{"formula": "polar orthorhombic (Pca21) Hf0.5Zr0.5O2 with Tm on 6.25% of the cation sites and compensating vacancies on 1.56% of the O sites", "case": "stress-free, one quasi-random Hf15Zr15Tm2O63 cell, uniform polarization reversal through the tetragonal structure", "xc": "r²SCAN", "remark": "not checked against measurements", "switching barrier Eb [meV per formula unit]": 46.8, "ΔE between final and initial polarization states, E_final − E_initial, with dopants kept on their original sites [meV per formula unit]": 13.2, "spontaneous polarization Ps (half the switched charge along c) [μC/cm2]": 47.6}
{"formula": "Hf0.5Zr0.5O2 (polar orthorhombic, No. 29) doped with Sc and Mo on 12.5% and 6.25% of the cation sites respectively", "case": "σ = 0, one Hf13Zr13Sc4Mo2O64 SQS supercell, coherent polarization reversal with polar/spacer layer exchange", "xc": "r2SCAN+rVV10", "remark": "not checked against measurements; another path to the same state is lower", "switching barrier Eb [meV per formula unit]": 62.9}